Calculated properties

According to r²SCAN, Pd7Se4 in P21212 has a width of the hyperbolic range of photon energy of 0.00 eV, a chroma C* of 8, a lightness L* of 78, a redness a* of -1, a yellowness b* of 8 and a least plasma energy over polarisations of 2.04 eV.

According to r²SCAN+rVV10, 1T-NbTe2 in P-3m1 has a width of the hyperbolic range of photon energy of 0.00 eV, a chroma C* of 5, a lightness L* of 66, a redness a* of 5, a yellowness b* of 2 and a least plasma energy over polarisations of 1.41 eV.

At the r²SCAN level, MnCuSb2 in No. 164 shows a width of the hyperbolic range of photon energy of 0.00 eV, a chroma C* of 7, a lightness L* of 86, a redness a* of -3, a yellowness b* of 6 and a least plasma energy over polarisations of 4.22 eV.

At the r²SCAN level, Nb4W3Mo2 in No. 164 shows a width of the hyperbolic range of photon energy of 0.00 eV, a chroma C* of 2, a lightness L* of 80.7, a redness a* of 2, a yellowness b* of 1 and a least plasma energy over polarisations of 6.36 eV.

At the r²SCAN level, Y2AuSi3 in No. 69 shows a width of the hyperbolic range of photon energy of 0.00 eV, a chroma C* of 5, a lightness L* of 77, a redness a* of -1, a yellowness b* of 5 and a least plasma energy over polarisations of 2.86 eV.

At the r²SCAN level, Pd5Te6 in No. 12 shows a width of the hyperbolic range of photon energy of 0.00 eV, a chroma C* of 12, a lightness L* of 91, a redness a* of -2, a yellowness b* of 12 and a least plasma energy over polarisations of 4.39 eV.

According to r²SCAN, LiNiCu3 in No. 63 has a width of the hyperbolic range of photon energy of 0.00 eV, a chroma C* of 3, a lightness L* of 84.8, a redness a* of 0.00, a yellowness b* of 3 and a least plasma energy over polarisations of 5.12 eV.

According to r²SCAN+rVV10, Li6MgPd12 in R-3 has a width of the hyperbolic range of photon energy of 0.00 eV, a chroma C* of 4, a lightness L* of 81, a redness a* of -1, a yellowness b* of 3 and a least plasma energy over polarisations of 2.26 eV.

According to r²SCAN+rVV10, Bi2In2Te5 in No. 164 has a width of the hyperbolic range of photon energy of 0.00 eV, a chroma C* of 6, a lightness L* of 81, a redness a* of 5, a yellowness b* of -4 and a least plasma energy over polarisations of 2.18 eV.

According to r²SCAN, Ag3ZnIn in No. 2 has a width of the hyperbolic range of photon energy of 0.00 eV, a chroma C* of 1, a lightness L* of 88, a redness a* of 1, a yellowness b* of 0.0 and a least plasma energy over polarisations of 5.75 eV.

At the r²SCAN+rVV10 level, CuAsTe in No. 62 shows a width of the hyperbolic range of photon energy of 0.00 eV, a chroma C* of 1, a lightness L* of 69.4, a redness a* of 1, a yellowness b* of 0.0 and a least plasma energy over polarisations of 1.76 eV.

At the r²SCAN level, Hf2ZnN in P63/mmc shows a width of the hyperbolic range of photon energy of 0.00 eV, a chroma C* of 5, a lightness L* of 77, a redness a* of 5, a yellowness b* of -1 and a least plasma energy over polarisations of 2.87 eV.

According to r²SCAN, Ta2NbAu2 in No. 139 has a width of the hyperbolic range of photon energy of 0.00 eV, a chroma C* of 3.3, a lightness L* of 77, a redness a* of 0.00, a yellowness b* of -3 and a least plasma energy over polarisations of 3.34 eV.

According to r²SCAN, Pr2Ga in Pnma has a width of the hyperbolic range of photon energy of 0.00 eV, a chroma C* of 0.0, a lightness L* of 80, a redness a* of 0.00, a yellowness b* of 0.0 and a least plasma energy over polarisations of 1.98 eV.

According to r²SCAN, ScAg2In4 in No. 139 has a width of the hyperbolic range of photon energy of 0.00 eV, a chroma C* of 3, a lightness L* of 85, a redness a* of 0.00, a yellowness b* of -3 and a least plasma energy over polarisations of 5.10 eV.

According to r²SCAN+rVV10, hexagonal ditantalum nitride in No. 162 has a width of the hyperbolic range of photon energy of 0.00 eV, a chroma C* of 4, a lightness L* of 77, a redness a* of -1, a yellowness b* of 4 and a least plasma energy over polarisations of 3.30 eV.